Calculated properties

MACE-MPA-0+D3(BJ) (machine-learned potential) gives SnO2 (Imma) a formation energy per atom of -1.57 eV per atom. Experiment gives SnO2 (tetragonal, P42/mnm) a formation enthalpy of -580.7 kJ/mol (298 K).
HSE predicts that a 2D sheet of CrS<sub>2</sub> has a total magnetic moment per atom of 0.72 μB per atom.
PBE+D3(BJ) gives trigonal Nb<sub>2</sub>SSe<sub>3</sub> (P3m1) a formation energy per atom of -0.93 eV per atom.
LDA (VWN) gives MnFePt2 (I-4m2) (-1.5% uniaxial strain along [001], other dimensions held) a total magnetic moment per atom of 0.12 μB per atom.
mBJ gives cubic AgAl<sub>5</sub>Se<sub>8</sub> (F-43m) (-4.5% biaxial strain in the (001) plane) (remark: doubtful) a hole effective mass (harmonic mean over directions) of 0.602 mₑ.
LDA gives LiAgSe (P4/nmm) (+2% biaxial strain in the (001) plane, other dimensions held) (remark: doubtful: the gap is so narrow that the bands may be crossed or inverted) a calculated minimum direct energy gap of 0.538 eV.
revPBE predicts that monoclinic CoCuAl<sub>2</sub> (P2/m) (remark: doubtful: it includes the strain energy of another functional's geometry) has a formation energy per atom of -0.15 eV per atom.
GGA-PBE predicts that hexagonal Ti<sub>7</sub>Nb<sub>2</sub> (P-6m2) (-1.6% uniaxial strain along [0001]) has a calculated bandgap of 0.00 eV.
GGA-PBE predicts that tetragonal Sr<sub>2</sub>TiSnO<sub>6</sub> (I4/m) (+1% uniaxial strain along [001]) has a strain energy E<sub>s</sub> of 0.815 meV/atom and a uniaxial stress (tension positive) of 2.135 GPa.
LDA (VWN) predicts that cubic VMnNiSn (F-43m) (at 16 GPa) has a density of states N(E) averaged over approximately E<sub>F</sub> ± 0.2 eV of 1.555 states/eV per atom, a ⟨v<sub>F</sub>⟩ of 1.793 10⁵ m/s and a largest local magnetic moment (spin contribution) of 0.000 Bohr magnetons.
GGA-PBEsol predicts that monoclinic SbGaBN<sub>3</sub> (Cm) has a mean distance between the antimony site and the 4 closest atoms of 2.304 Å.
GFN1-xTB (tight binding) predicts that tetragonal PtSe (P4<sub>2</sub>/m) has a volume per atom of 19.8 A^3/atom.
PET-OMAD-S+D3(BJ) (machine-learned potential) gives tetragonal Sc<sub>3</sub>AlN<sub>4</sub> (P4/mmm) (+2.4% uniaxial strain along [110], other dimensions held) (remark: without LO-TO splitting) a highest optical phonon frequency at Γ of 772 cm^-1.
SCAN predicts that rhombohedral AlAs (R-3m) has a density of states N(E) averaged over approximately E<sub>F</sub> ± 0.2 eV of 0.360 states/eV per atom and a ⟨v<sub>F</sub>⟩ of 7.487 10⁵ m/s.
GGA-PBE gives monoclinic Mg<sub>2</sub>ZnO<sub>3</sub> (C2/m) (-3% biaxial strain in the (010) plane, other dimensions held) a calculated minimum direct energy gap of 3.650 eV.
GGA-PBEsol predicts that CoAg2Cu (R3m) has a total magnetic moment per atom of 0.44 μB per atom.
GGA-PBE predicts that rhombohedral MnFeCo<sub>3</sub>Ni<sub>3</sub> (R-3m) (+0.8% biaxial strain in the (0001) plane) has a total magnetic moment per atom of 1.42 μB per atom.
HSE06@PBE gives a 2D sheet of GeO a VBM depth below vacuum of 6.39 eV.
GGA-PBE predicts that hexagonal NbPCl (P-6m2) has a calculated bandgap of 0.00 eV.
GGA-PBE predicts that orthorhombic HfTi<sub>3</sub>Si<sub>4</sub> (Pmma) (remark: doubtful: it includes the strain energy of another functional's geometry) has a formation energy per atom of -0.47 eV per atom.
GGA-PBE predicts that monoclinic HfTaC<sub>2</sub> (Pm) (+3% shear strain between [001] and [010]) has a density of states N(E) averaged over approximately E<sub>F</sub> ± 0.4 eV of 0.254 states/eV per atom, a strain energy E<sub>s</sub> of 7.745 meV/atom and a shear stress component of 6.936 GPa.
GGA-PBE predicts that a sheet of ReMoS2Se2 (+1.5% biaxial strain in its plane) has a mean nearest-neighbour distance of 2.441 Å, a thickness between the outermost atoms of 3.354 Å, a shortest S nearest-neighbour distance of 2.375 Å and a largest S–ligand distance in the first coordination shell of 2.487 Å.
PBE+D3 gives AuSbSSe (R3m) a volume per atom of 28.4 A^3/atom.
GGA-PBEsol gives PdAuSn8 (C222) (+1.6% biaxial strain in the (010) plane) a calculated bandgap of 0.00 eV.